First-principles data

crystal, space group, system, theory, remark, result
monoclinic HfO2, P21/c, "La on Hf's site next to a vacancy of O, on the O site with 3 Hf neighbours at a mean 2.08 Å, net spin 1 μB at charge +2 and 0 μB at charge +1", DD-r²SCAN, "the host also self-traps holes; from an extrapolated curve; such barriers missed their lab check, and real ones can be far lower", "classical hole capture barrier at charge +1 from the configuration coordinate diagram 0.07 eV; nonradiative hole capture barrier in the Marcus approximation, charge state +1 before capture 0.08 eV"
4H-silicon carbide, P6_3mc, "Cr_{Si} center, k configuration on the Si sublattice, M(q = 0) = 2 μ_B, M(q = -1) = 3 μ_B", DD-r²SCAN, "from an extrapolated curve; such barriers missed their lab check, and real ones can be far lower", "E_b,n (classical, CC diagram, q = 0 before capture) 0.23 eV"
β-silicon nitride, P6_3/m, "Rh_{Si} center, M_tot = 2 μ_B at q = -1, M_tot = 3 μ_B at q = -2", HISS, "such barriers missed their lab check, and real ones can be far lower", "E_b,n (classical, CC diagram, q = -1 before capture) 1.20 eV; nonradiative electron capture barrier in the Marcus approximation, charge state -1 before capture 1.34 eV; nonradiative hole capture barrier in the Marcus approximation, charge state -2 before capture 1.97 eV"
diamond-cubic Ge, Fd-3m, "Ga on Ge's site next to a vacancy of Ge, net spin 0 μB at charge -1 and 1 μB at charge -2", DD-r²SCAN, "the spin is unsure; depends on the cell's size; such barriers missed their lab check, and real ones can be far lower", "E_b,n (classical, CC diagram, q = -1 before capture) 0.56 eV; nonradiative electron capture barrier in the Marcus approximation, charge state -1 before capture 1.30 eV; nonradiative hole capture barrier in the Marcus approximation, charge state -2 before capture 1.24 eV"
alpha-quartz SiO2, P3221, "interstitial Ag, net spin 1 μB at charge +2 and 0 μB at charge +1", HSE, "such barriers missed their lab check, and real ones can be far lower", "classical hole capture barrier at charge +1 from the configuration coordinate diagram 0.20 eV; nonradiative hole capture barrier in the Marcus approximation, charge state +1 before capture 0.19 eV"
zinc-blende ZnS, F-43m, "Sn_{Zn} center, M_tot = 0 μ_B at q = +2, M_tot = 1 μ_B at q = +1", HISS, "from an extrapolated curve; such barriers missed their lab check, and real ones can be far lower", "E_b,n (classical, CC diagram, q = +2 before capture) 0.44 eV"
HfZrO4, Pc, "Pt on Hf's site, net spin 1 μB at charge -3 and 0 μB at charge -4", HISS, "it has rearranged away from the named sites; one charge is never the lowest (negative U); one vibration describes it poorly; such barriers missed their lab check, and real ones can be far lower", "E_b,n (classical, CC diagram, q = -3 before capture) 0.09 eV; nonradiative electron capture barrier in the Marcus approximation, charge state -3 before capture 0.01 eV"
bixbyite indium(III) oxide, -, "Cu_{In} center, on In bonded to 6 O at 2.18 Å on average, magnetization 3 μB per cell at charge +1 and 2 μB per cell at charge 0", HSE, "the spin is unsure; the host also self-traps holes; from an extrapolated curve; such barriers missed their lab check, and real ones can be far lower", "classical hole capture barrier at charge 0 from the configuration coordinate diagram 0.07 eV; nonradiative hole capture barrier in the Marcus approximation, charge state 0 before capture 0.09 eV"
hexagonal gallium(III) nitride, -, "Ag_{Ga} center, M_tot = 2 μ_B at q = 0, M_tot = 1 μ_B at q = -1", r²SCAN, "from an extrapolated curve; such barriers missed their lab check, and real ones can be far lower", "E_b,n (classical, CC diagram, q = 0 before capture) 0.81 eV; classical hole capture barrier at charge -1 from the configuration coordinate diagram 0.26 eV"
silicon-I, -, "N_{i}-Sb_{Si} associate, M_tot = 0 μ_B at q = +2, M_tot = 1 μ_B at q = +1", DD-r²SCAN, "such barriers missed their lab check, and real ones can be far lower", "classical hole capture barrier at charge +1 from the configuration coordinate diagram 0.01 eV; nonradiative hole capture barrier in the Marcus approximation, charge state +1 before capture 0.00 eV"